Q: What does DFT-LDA give for a neutral phosphorus vacancy defect in zinc-blende aluminum phosphide (32-atom cell) (remark: doubtful: the moment doesn't fit the electron count, so bands are partly filled on this k-mesh)?
A: The total spin moment per cell is 0.547 Bohr magnetons and the largest atomic spin magnetic moment is 0.025 Bohr magnetons.

Task: estimate the DFT (PBE) result for Zn substituting for Al in In3AlO6 (R3) (1 in 4) (remark: doubtful).
Answer: total spin moment per cell 1 Bohr magnetons

Q: What does DFT-LDA give for silver replacing manganese in MnAl2Te4 (manganese aluminum telluride) (Fmm2) (1 in 4) (remark: doubtful: the moment doesn't fit the electron count, so bands are partly filled on this k-mesh)?
A: The total spin moment per cell is 4.95 Bohr magnetons and the largest atomic spin magnetic moment is 4.535 Bohr magnetons.

Task: estimate the revPBE+D3(BJ) result for a neutral silicon vacancy defect in alpha-cristobalite silica (24-atom cell).
Answer: total spin moment per cell 4 Bohr magnetons and largest atomic spin magnetic moment 0.924 Bohr magnetons

Task: estimate the WC result for a neutral silicon vacancy defect in B20 cobalt monosilicide (32-atom cell) (remark: doubtful: the moment doesn't fit the electron count, so bands are partly filled on this k-mesh).
Answer: total spin moment per cell 2.718 Bohr magnetons and largest atomic spin magnetic moment 0.248 Bohr magnetons

Task: estimate the B3LYP result for tin replacing aluminum (next to 3 As and 1 P) in Al3PAs2 (P3m1) (8.33% Sn) (remark: doubtful).
Answer: total spin moment per cell 0.500 Bohr magnetons and largest atomic spin magnetic moment 0.017 Bohr magnetons

Task: estimate the DFT (PBE) result for C substituting for N (site 1 of 2) in beta-Si3N4 (P63/m) (1 in 16).
Answer: total spin moment per cell 1 Bohr magnetons and largest atomic spin magnetic moment 0.383 Bohr magnetons

Task: estimate the rVV10 result for neutral tungsten on the tellurium site in ordered W0.5Mo0.5STe (P-6m2) (24-atom cell) (remark: doubtful).
Answer: total spin moment per cell 0.232 Bohr magnetons and largest atomic spin magnetic moment 0.045 Bohr magnetons

Task: estimate the PBE+D3(BJ) result for oxygen replacing nitrogen in ordered Ga0.25Al0.75N (P-43m) (1 in 16) (remark: doubtful).
Answer: total spin moment per cell 0.091 Bohr magnetons and largest atomic spin magnetic moment 0.010 Bohr magnetons

Task: estimate the DFT (PBEsol) result for vanadium replacing titanium in ordered Ba0.5Sr0.5TiO3 (I4mm) (1 in 6) (remark: doubtful: the moment doesn't fit the electron count, so bands are partly filled on this k-mesh).
Answer: total spin moment per cell 0.787 Bohr magnetons and largest atomic spin magnetic moment 0.553 Bohr magnetons

Task: estimate the vdW-DF-cx result for a neutral bromine vacancy defect in ordered PbBr0.5I1.5 (P3m1) (24-atom cell).
Answer: total spin moment per cell 1.001 Bohr magnetons and largest atomic spin magnetic moment 0.143 Bohr magnetons

Q: What does PBE+D3(BJ) give for Cl substituting for O (next to 1 Ge and 2 Si) in GeSiO4 (Cmmm) (1 in 16) (remark: doubtful)?
A: The total spin moment per cell is 0.445 Bohr magnetons and the largest atomic spin magnetic moment is 0.151 Bohr magnetons.

Q: What does DFT-LDA give for a neutral Al-on-As antisite (3-fold site) in AlB3P2As2 (R3m) (32-atom cell) (remark: doubtful)?
A: The total spin moment per cell is 0.111 Bohr magnetons and the largest atomic spin magnetic moment is 0.010 Bohr magnetons.

Task: estimate the r2SCAN+rVV10 result for a neutral titanium vacancy defect in ordered PbHf0.5Ti0.5O3 (P4mm) (40-atom cell).
Answer: total spin moment per cell 2 Bohr magnetons and largest atomic spin magnetic moment 0.586 Bohr magnetons

Task: estimate the DFT-LDA result for neutral tungsten on the tellurium site in ordered WSe1.5Te0.5 (Cm) (24-atom cell) (remark: doubtful).
Answer: total spin moment per cell 0.394 Bohr magnetons and largest atomic spin magnetic moment 0.150 Bohr magnetons

Q: What does HSE06 hybrid DFT give for bismuth replacing sulfur (next to 3 Sn) in HfSn3S8 (hafnium tin sulfide) (R-3m) (1 in 32) (remark: doubtful)?
A: The total spin moment per cell is 1 Bohr magnetons.

Task: estimate the PW91 result for bismuth replacing tin in ordered Sn0.5Si0.5O2 (Cmmm) (1 in 8) (remark: doubtful: the moment doesn't fit the electron count, so bands are partly filled on this k-mesh).
Answer: total spin moment per cell 0.600 Bohr magnetons and largest atomic spin magnetic moment 0.115 Bohr magnetons

Task: estimate the revPBE result for a neutral germanium vacancy defect (site 2 of 2) in GeSi5 (P3m1) (48-atom cell) (remark: doubtful).
Answer: total spin moment per cell 0.206 Bohr magnetons and largest atomic spin magnetic moment 0.027 Bohr magnetons

Q: What does DFT-LDA give for a neutral scandium vacancy defect (site 1 of 2) in Sc2InN3 (scandium indium nitride) (P-3m1) (36-atom cell) (remark: doubtful: the moment doesn't fit the electron count, so bands are partly filled on this k-mesh)?
A: The total spin moment per cell is 1.644 Bohr magnetons and the largest atomic spin magnetic moment is 0.355 Bohr magnetons.

Q: What does r2SCAN meta-GGA give for neutral phosphorus on the indium site (site 1 of 4) in ordered In0.8Ga0.2P0.6As0.4 (Cm) (30-atom cell) (remark: doubtful)?
A: The total spin moment per cell is 0.124 Bohr magnetons and the largest atomic spin magnetic moment is 0.021 Bohr magnetons.

Task: estimate the r2SCAN+rVV10 result for platinum replacing lithium in RbLiSe (rubidium lithium selenide) (P4/nmm) (1 in 8).
Answer: total spin moment per cell 1 Bohr magnetons and largest atomic spin magnetic moment 0.559 Bohr magnetons

Task: estimate the DFT (PBEsol) result for bismuth replacing tellurium in ordered Cd0.75Zn0.25Se0.75Te0.25 (P3m1) (1 in 4) (remark: doubtful: the moment doesn't fit the electron count, so bands are partly filled on this k-mesh).
Answer: total spin moment per cell 0.557 Bohr magnetons and largest atomic spin magnetic moment 0.145 Bohr magnetons

Task: estimate the r2SCAN meta-GGA result for indium replacing zinc (next to 3 S and 1 Se) in ordered ZnS0.5Se0.5 (R3m) (1 in 14) (remark: doubtful).
Answer: total spin moment per cell 0.926 Bohr magnetons

Q: What does DFT-LDA give for arsenic replacing tellurium (next to 3 Bi and 3 Sb) in a sheet of GeBiSbTe4 (25% As) (remark: doubtful)?
A: The total spin moment per cell is 0.000 Bohr magnetons and the largest atomic spin magnetic moment is 0.000 Bohr magnetons.